Calculated properties

Formula & Symmetry & Case & Method & Remark & Result \\
\hline
WMoGeSi3 & Amm2 & +1% biaxial strain in the (100) plane & PBE & doubtful & density of states within about 0.2 eV of the Fermi level 0.119 states/eV per atom \\
HfZrVN3 & P3m1 & - & PBE & doubtful & density of states within about 0.2 eV of the Fermi level 0.516 states/eV per atom \\
tetragonal Fe$_{2}$Co$_{2}$PtNi & P4mm & +3.6% biaxial strain parallel to (001), zero out-of-plane strain & PBE & doubtful: the k-mesh, or the interpolation on it, may be too coarse & density of states within about 0.2 eV of the Fermi level 0.739 states/eV per atom; spin polarisation near the Fermi level -57.09 % \\
tetragonal ordered CoS$_{0.5}$Se$_{0.5}$ & P4mm & - & LDA & - & density of states within about 0.2 eV of the Fermi level 1.174 states/eV per atom; mean Fermi velocity 2.194 10⁵ m/s; spin polarisation near the Fermi level 6.60 %; largest spin moment on one atom 0.069 μB \\
tetragonal BaAl$_{2}$SnO$_{6}$ & P4/mmm & - & vdW-DF-C09 & - & density of states within about 0.2 eV of the Fermi level 0.287 states/eV per atom \\
sudburyite (PdSb) & P63/mmc & at 4 GPa & PBEsol & - & density of states within about 0.2 eV of the Fermi level 0.444 states/eV per atom; mean Fermi velocity 7.635 10⁵ m/s; Drude plasma energy (mean over directions) 6.810 eV; Drude plasma energy (in the basal plane) 6.863 eV; Drude plasma energy (along c) 6.704 eV; resistivity times mean free path, ρλ (mean over directions) 10.19 10⁻¹⁶ Ω m² \\
rhombohedral Hf$_{3}$NbN$_{4}$ & R$\bar{3}$m & (0001) biaxial strain, ε = -2% & PBE & doubtful & density of states within about 0.2 eV of the Fermi level 0.354 states/eV per atom; energy relative to the unstrained cell 13.53 meV/atom \\
Co6PdNi & Pm & - & LAK & - & density of states within about 0.2 eV of the Fermi level 0.735 states/eV per atom; spin polarisation near the Fermi level -65.32 %; largest spin moment on one atom 2.070 μB \\
tetragonal WSiC$_{2}$ & P$\bar{4}$m2 & - & PBEsol & - & density of states within about 0.2 eV of the Fermi level 0.676 states/eV per atom; mean Fermi velocity 4.081 10⁵ m/s \\
hexagonal Cu$_{3}$PSb & P$\bar{6}$m2 & with the lattice vectors of Cu$_{3}$PAs & PBE+D3 & - & density of states within about 0.2 eV of the Fermi level 0.657 states/eV per atom \\
rhombohedral Nb$_{3}$N$_{2}$ & R$\bar{3}$m & - & LDA & - & density of states within about 0.2 eV of the Fermi level 0.448 states/eV per atom \\
KYGa2Sb2 & Pmm2 & at 3 GPa & LDA & - & density of states within about 0.2 eV of the Fermi level 0.323 states/eV per atom \\
Zr3Ag4Ge2 & P-62m & -3% biaxial strain in the (0001) plane & r2SCAN & - & density of states within about 0.2 eV of the Fermi level 0.362 states/eV per atom \\
cubic LiCaGa$_{2}$ & F$\bar{4}$3m & - & PBEsol & - & density of states within about 0.2 eV of the Fermi level 0.482 states/eV per atom; mean Fermi velocity 5.719 10⁵ m/s \\
NiAs-type MoN & P6$_{3}$/mmc & (11$\bar{2}$0) biaxial strain, ε = +1.6% & PBEsol & - & density of states within about 0.2 eV of the Fermi level 0.491 states/eV per atom; mean Fermi velocity 6.732 10⁵ m/s; energy relative to the unstrained cell 11.81 meV/atom; mean in-plane stress, positive in tension 12.08 GPa \\
monoclinic MoPAs & Cm & uniaxially strained by +1.6% along [100] & r2SCAN & - & density of states within about 0.2 eV of the Fermi level 0.274 states/eV per atom; energy relative to the unstrained cell 3.849 meV/atom; uniaxial stress, positive in tension 4.860 GPa \\
hexagonal Br$_2$NbP$_2$W & P$\bar{6}$m2, hexagonal & +1.6% biaxial (0001) strain at constant perpendicular cell length & rev-vdW-DF2 & - & density of states within about 0.2 eV of the Fermi level 0.740 states/eV per atom; energy relative to the unstrained cell 4.369 meV/atom; mean in-plane stress, positive in tension 2.237 GPa \\
tetragonal TaVRu$_{2}$ & P4/mmm & (001) biaxial strain, ε = -0.75% & revTPSS & - & density of states within about 0.2 eV of the Fermi level 0.884 states/eV per atom; mean Fermi velocity 3.727 10⁵ m/s \\
Pb2HgSn2Te5 & P4mm & at 1 GPa & r²SCAN+rVV10 & - & density of states within about 0.2 eV of the Fermi level 0.267 states/eV per atom \\
rhombohedral MgSiAs$_{2}$ & R$\bar{3}$m & (0001) biaxial strain, ε = +3% & PBEsol & - & density of states within about 0.2 eV of the Fermi level 0.504 states/eV per atom; mean Fermi velocity 5.690 10⁵ m/s; energy relative to the unstrained cell 15.17 meV/atom; mean in-plane stress, positive in tension 3.996 GPa \\
B27 TiSi & - & (010) biaxial strain, ε = +3% & PBEsol & - & density of states within about 0.2 eV of the Fermi level 0.373 states/eV per atom; mean in-plane stress, positive in tension 7.508 GPa \\
trigonal Zr$_{4}$Al$_{2}$CN & P$\bar{3}$m1 & - & PBE & - & density of states within about 0.2 eV of the Fermi level 0.398 states/eV per atom \\
hexagonal VReSe$_{4}$ & P$\bar{6}$m2 & with the lattice vectors of MoReSe$_{4}$ & rev-vdW-DF2 & - & density of states within about 0.2 eV of the Fermi level 0.907 states/eV per atom; spin polarisation near the Fermi level -13.48 %; largest spin moment on one atom 0.406 μB \\
monoclinic HfPtSe$_{4}$ & C2/m & (100) biaxial strain, ε = +3.6% & LDA & - & density of states within about 0.2 eV of the Fermi level 0.181 states/eV per atom \\